## Sc-Ti-Ir-Ga compound ScTiIrGa [P4mm, #99]
DFT-r2SCAN results
absorption of a small sphere in water (400 to 700 nm): 13 μm²/μm³
absorption of a small sphere in water (700 to 1350 nm): 4.8 μm²/μm³

## Mg-Co-Zn compound MgCoZn11 [C2/m, #12]
DFT-r2SCAN results
electrons per atom (filled shells, Co 3d): 8.3
band centre from the Fermi level (filled shells, Co 3d): -1.57 eV
electrons per atom (filled shells, Zn 3d): 10
band centre from the Fermi level (filled shells, Zn 3d): -7.91 eV

## SrBiO2Br [Cmcm]
r2SCAN+SOC results
valence spin splitting: 0.00 meV
valence spin splitting coefficient α: 0.00 eV Å
conduction spin splitting: 0.00 meV
conduction spin splitting coefficient α: 0.00 eV Å

## Y5BiSe4 [C2/m]
r2SCAN+rVV10 results
resistivity times mean free path along worst axis: 23.2 ×10⁻¹⁶ Ω m²

## C8H6AgN3O2 [P2_1/c, #14]
r2SCAN+rVV10 results
electrons per atom (filled shells, N 2p): 3.1
band centre from the valence band top (filled shells, N 2p): -5.59 eV
electrons per atom (filled shells, H 1s): 0.7
band centre from the valence band top (filled shells, H 1s): -6.20 eV

## nickel indium selenide (Ni5InSe8) [F-43m, #216]
DFT-r2SCAN results
states at the Fermi level: 0.37 per eV per atom

## lithium silver neptunium oxide (LiAgNpO5) [C2/c, #15]
DFT-r2SCAN results
volume: 13.8 Å³/atom

## strontium aluminum silicide (SrAl2Si2) [Pnma, #62]
DFT-r2SCAN results
sunlight absorbed by an opaque piece: 53 %
daylight through a 10 nm film: 16 %
width of hyperbolic range: 0.00 eV
mean interband ε2 from 800 to 2500 nm: 2.8

## zirconium niobium carbide (Zr5NbC5) [C2/m, #12]
DFT-r2SCAN results
elastic constant (C46): 3.9 GPa

## Y-Cu-Al compound YCu2Al5 [Immm, #71]
DFT-r2SCAN results
volume: 16.7 Å³/atom

## cesium tungsten bromide (CsWBr6) [C2/c, #15]
r2SCAN+U+rVV10 shifted to the HSE06 gap results
theoretical onset above band gap: 0.19 eV
onset of direct absorption at 10 per μm: 1.75 eV
direct absorption at 589 nm: 14 per μm
efficiency of an ideal solar cell 0.5 μm thick by direct absorption: 28.9 %

## RaEuCuFeO5 [P4mm, #99]
r2SCAN+U shifted to the HSE06 gap results
onset of direct absorption at 1 per μm: 2.85 eV
theoretical onset above band gap: 0.23 eV
onset of direct absorption at 10 per μm: 3.69 eV
direct absorption at 589 nm: 0.00 per μm
efficiency of an ideal solar cell 0.5 μm thick by direct absorption: 5.6 %

## yttrium silicide (Y2Si3) [Cmcm, #63]
DFT-r2SCAN results
interband ε2 (0.5 eV): 73
interband ε2 (0.75 eV): 54
interband ε2 (1 eV): 41
interband ε2 (1.25 eV): 34
interband ε2 (1.5 eV): 24
interband ε2 (2 eV): 20

## zirconium niobium telluride (Zr2NbTe6) [C2/m, #12]
r2SCAN+rVV10 results
remark: metallic, and in good metals electrons carry most of the heat
bulk over shear modulus: 1.84
longitudinal sound speed: 2.75 km/s
transverse sound speed: 1.54 km/s
mean sound speed: 1.72 km/s
Debye temperature: 164 K
minimum lattice thermal conductivity: 0.33 W/(m K)

## silver beryllium bromide (Ag2BeBr4) [I-42m, #121]
r2SCAN+rVV10 results
volume: 27.9 Å³/atom

## Sc-Ni-Ag compound ScNi2Ag [P4/mmm, #123]
DFT-r2SCAN results
interband ε2 (3 eV): 19
interband ε2 (5 eV): 4.7

## ytterbium nickel hydride (YbNiH3) [Pm-3m, #221]
DFT-r2SCAN results
mean Bader charge (Yb): 1.47 e
mean Bader charge (Ni): -0.06 e
mean Bader charge (H): -0.47 e

## europium iridium germanide (EuIrGe2) [Cmcm, #63]
DFT-r2SCAN results
nearest neighbours (Ir–Ge): 2.40 Å
nearest neighbours (Eu–Ge): 3.25 Å

## beryllium chromium protactinium oxide (BeCr2PaO6) [P1, #1]
DFT-HSE06 results
theoretical least direct gap: 2.88 eV
theoretical band gap with spin-orbit coupling: 2.68 eV

## ordered PbBr1.5Cl0.5 [P3m1, #156]
r2SCAN+rVV10 results
mean Bader basin volume (Pb): 25.3 Å³
mean Bader basin volume (Br): 39.3 Å³
mean Bader basin volume (Cl): 33.2 Å³

## Sr(OH)F [Pmn2_1, #31]
DFT-HSE06 results
theoretical least direct gap: 6.45 eV
theoretical band gap with spin-orbit coupling: 6.45 eV

## calcium lead hydride (Ca3PbH2) [Cmcm, #63]
DFT-r2SCAN results
electron mass (along c): 0.15 m_e
electron mass (along b): 0.64 m_e
electron mass (along a): 0.72 m_e

## manganese arsenide (Mn3As2) [C2/m, #12]
DFT-HSE06 results
theoretical band gap: 0.00 eV

## bismuth nickel fluoride (BiNiF6) [P312, #149]
DFT-r2SCAN results
Curie temperature: 251 K
mean field temperature: 304 K
Curie Weiss temperature: 304 K
magnon bandwidth: 176 meV

## Sm3OSF5 [Pm, #6]
DFT-HSE06 results
remark: 4f levels left out
theoretical least direct gap: 4.70 eV

## Zr3Br2Cl4 [P3m1, #156]
r2SCAN+rVV10 results
formation energy: -1.85 eV/atom

## V-W-Cr compound V3WCr [C2/m, #12]
DFT-r2SCAN results
wavelength (dip in reflectance): 420 nm
reflectance (dip in reflectance): 54 %

## lithium protactinium titanium sulfide (Li2PaTiS4) [P2/m, #10]
DFT-r2SCAN results
volume: 18.7 Å³/atom

## hafnium ruthenium antimonide (Hf5Ru6Sb) [Immm, #71]
DFT-r2SCAN results
mean Bader charge (Hf): 1.59 e
mean Bader charge (Ru): -1.33 e
mean Bader charge (Sb): 0.02 e

## scandium selenide (Sc5Se7) [C2/m, #12]
DFT-r2SCAN results
nearest neighbours (Sc–Se): 2.64 Å

## Sr3Ga2N4 [Pnna]
DFT-r2SCAN results
mean Bader charge (Sr): 1.46 e
mean Bader charge (Ga): 1.43 e
mean Bader charge (N): -1.81 e

## calcium palladium silicide (CaPd4Si3) [P4/mmm, #123]
DFT-r2SCAN results
volume: 16.5 Å³/atom